Cs2KAsF6 in Fm-3m by PET-MAD-S 1.6 (machine-learned potential) -> VRH shear modulus G 17.65 GPa, E_Hill 45.58 GPa, C11 73.78 GPa, C12 17.60 GPa, C44 12.82 GPa, VRH Poisson's ratio 0.291
FeCuSb2O6 in R3 by PET-OMat-S (machine-learned potential) -> VRH shear modulus G 40.42 GPa, E_Hill 98.84 GPa, C11 190.3 GPa, C12 75.95 GPa, C13 18.16 GPa, C33 54.10 GPa
CdScPS in R3m, keeping the CdInPS lattice by PBEsol -> VRH shear modulus G 12.09 GPa, E_Hill 34.05 GPa, C11 78.98 GPa, C12 50.96 GPa, C13 50.38 GPa
Sc6Bi2SbTe3 in C2/m by PET-OMat-S (machine-learned potential) -> VRH shear modulus G 28.08 GPa, E_Hill 72.49 GPa, VRH Poisson's ratio 0.291, longitudinal wave velocity of the polycrystalline aggregate 3.893 km/s, aggregate shear-wave velocity V_S 2.115 km/s, Debye characteristic temperature from elastic data 236.3 K
Hf2Zr2Pt3Au in P1 by PET-MAD-S 1.6 (machine-learned potential) -> VRH shear modulus G 40.71 GPa, E_Hill 109.5 GPa, maximum zone-centre phonon frequency ω_max of the modelled cell 193.7 1/cm, relative energy E_rel (reference: I4mm ordering) -10.09 meV/atom, VRH Poisson's ratio 0.345, longitudinal wave velocity of the polycrystalline aggregate 3.476 km/s
Sr6ZnIn in Cmmm by SevenNet-l3i5 (machine-learned potential) -> VRH shear modulus G 10.72 GPa, E_Hill 27.17 GPa, VRH Poisson's ratio 0.268, longitudinal wave velocity of the polycrystalline aggregate 3.207 km/s, aggregate shear-wave velocity V_S 1.806 km/s, Debye characteristic temperature from elastic data 168.7 K
LaRhP in P63/mmc by PET-OMAD-S (machine-learned potential) -> VRH shear modulus G 24.06 GPa, E_Hill 67.50 GPa, C11 176.3 GPa, C12 146.7 GPa, C13 79.65 GPa, C33 126.9 GPa
K6OSe2 in P-3m1 by MACE-MPA-0 (machine-learned potential) -> VRH shear modulus G 12.04 GPa, E_Hill 29.81 GPa, C11 34.08 GPa, C12 8.32 GPa, C13 13.32 GPa, C33 32.31 GPa
CoPdNi5 in Imm2 by EAM (force field) -> VRH shear modulus G 65.95 GPa, E_Hill 174.7 GPa, VRH Poisson's ratio 0.324, longitudinal wave velocity of the polycrystalline aggregate 5.197 km/s, aggregate shear-wave velocity V_S 2.651 km/s, Debye characteristic temperature from elastic data 390.7 K
Ca2SF2 in P-3m1 by LDA -> VRH shear modulus G 45.51 GPa, E_Hill 115.2 GPa, C11 129.2 GPa, C12 49.19 GPa, C13 58.50 GPa
MgZn3Hg2Te6 in C2 by PET-OMat-S (machine-learned potential) -> VRH shear modulus G 17.20 GPa, E_Hill 44.73 GPa, VRH Poisson's ratio 0.301, longitudinal wave velocity of the polycrystalline aggregate 3.203 km/s, aggregate shear-wave velocity V_S 1.710 km/s, Debye characteristic temperature from elastic data 177.9 K
Cs2TlBr3 in Immm by vdW-DF2 -> VRH shear modulus G 6.52 GPa, E_Hill 17.29 GPa, VRH Poisson's ratio 0.326, longitudinal wave velocity of the polycrystalline aggregate 2.443 km/s, aggregate shear-wave velocity V_S 1.241 km/s
MnIr7 in I4/mmm by SevenNet-l3i5 (machine-learned potential) -> VRH shear modulus G 136.8 GPa, E_Hill 361.1 GPa, maximum zone-centre phonon frequency ω_max of the modelled cell 225.2 1/cm, VRH Poisson's ratio 0.320, longitudinal wave velocity of the polycrystalline aggregate 5.028 km/s, aggregate shear-wave velocity V_S 2.588 km/s
RuPt2NiAl4 in Cmmm by PET-OMat-S (machine-learned potential) -> VRH shear modulus G 64.49 GPa, E_Hill 173.0 GPa, VRH Poisson's ratio 0.341, longitudinal wave velocity of the polycrystalline aggregate 5.180 km/s, aggregate shear-wave velocity V_S 2.543 km/s, Debye characteristic temperature from elastic data 355.4 K
Ba2Mn3Sb2O2 in I4/mmm by PET-OMat-S (machine-learned potential) (remark: doubtful: it relaxed to a cell whose proportions differ from the given one's by over 8%) -> VRH shear modulus G 30.78 GPa, E_Hill 76.55 GPa, C11 92.38 GPa, C12 46.49 GPa, C13 31.15 GPa, C33 61.17 GPa
SrCu3Ge4O12 in Im-3 by MACE-MPA-0 (machine-learned potential) -> VRH shear modulus G 105.1 GPa, E_Hill 263.8 GPa, C11 315.4 GPa, C12 111.0 GPa, C44 107.1 GPa, VRH Poisson's ratio 0.255
HfSiSe in P4/nmm by PET-MAD-S 1.6 (machine-learned potential) -> VRH shear modulus G 60.26 GPa, E_Hill 145.7 GPa, C11 229.3 GPa, C12 71.23 GPa, C13 64.84 GPa, C33 64.26 GPa
Al6N4PAs in P3m1, keeping the Ga6N4PAs lattice by SevenNet-0 (machine-learned potential) (remark: doubtful: it relaxed to a cell whose proportions differ from the given one's by over 8%) -> VRH shear modulus G 45.20 GPa, E_Hill 114.5 GPa, C11 131.8 GPa, C12 34.39 GPa, C13 61.47 GPa, C33 179.9 GPa
TaV3Pt4 in Pmm2 by PET-OMat-S (machine-learned potential) -> VRH shear modulus G 56.69 GPa, E_Hill 156.3 GPa, VRH Poisson's ratio 0.379, longitudinal wave velocity of the polycrystalline aggregate 4.369 km/s, aggregate shear-wave velocity V_S 1.931 km/s, Debye characteristic temperature from elastic data 261.9 K
Pb2ZrTaO6 in Fm-3m by SevenNet-l3i5 (machine-learned potential) -> VRH shear modulus G 55.92 GPa, E_Hill 149.7 GPa, C11 284.4 GPa, C12 89.37 GPa, C44 37.84 GPa, VRH Poisson's ratio 0.338
Rb2FeSe2O6 in R-3m, keeping the K2FeSe2O6 lattice by PBEsol -> VRH shear modulus G 29.08 GPa, E_Hill 77.39 GPa, C11 141.9 GPa, C12 61.15 GPa, C13 41.76 GPa, C33 118.5 GPa
FePd5 in P4/mmm by EAM (force field) -> VRH shear modulus G 52.50 GPa, E_Hill 144.2 GPa, C11 280.0 GPa, C12 127.7 GPa, C13 169.3 GPa, C33 214.7 GPa
LaRhAl4Si2 in P4/mmm by PET-MAD-S 1.6 (machine-learned potential) -> VRH shear modulus G 59.91 GPa, E_Hill 148.7 GPa, C11 179.1 GPa, C12 46.30 GPa, C13 64.92 GPa, C33 152.5 GPa
LuNbCo4 in F-43m by MACE-MPA-0 (machine-learned potential) -> VRH shear modulus G 41.19 GPa, E_Hill 112.3 GPa, C11 177.8 GPa, C12 116.0 GPa, C44 49.96 GPa, VRH Poisson's ratio 0.363